We ran PBEsol ΔSCF on r²SCAN+rVV10 geometries on a surface Ta atom (bonded to 5 N, and to F of the adsorbate; 0.5 Å below the adsorbate-free surface's top heavy atom) beside reacted HF (split into F (on Ta) and H (on Ta)) on clean cubic TaN(100) in a distorted geometry (surface coverage 0.65 nm⁻²) (remark: its lab check passed, but had no case like this; the thin slab distorts; the surface is metastable, as it has a lower form; the slab is probably too thin, so it may be 0.4 eV off; other products may be lower) and found that its Ta 4f7/2 binding energy shift relative to the substrate peak is 0.22 eV. We ran r²SCAN ΔSCF on r²SCAN+rVV10 geometries on a Ta atom (in a molecule with no bond to the surface; bonded to 5 N) of intact adsorbed Ta(NMe2)5 on am-SiO₂ with a surface OH concentration of 4.1 per nm² (surface coverage 0.69 nm⁻²) (remark: not checked against measurements; one small patch, and a learned potential made the glass; the surface is metastable, as it has a lower form; at best metastable, as a reacted form is lower; less sure for a transition metal in a compound) and found that its core-level Ta 4f7/2 binding-energy shift (relative to Ta bonded to 5 N in gaseous Ta(NMe2)5) is 0.08 eV, its initial-state part of the Ta 4f7/2 shift (relative to Ta bonded to 5 N in gaseous Ta(NMe2)5) is 0.67 eV and its final-state (screening) part of the Ta 4f7/2 shift (relative to Ta bonded to 5 N in gaseous Ta(NMe2)5) is -0.59 eV.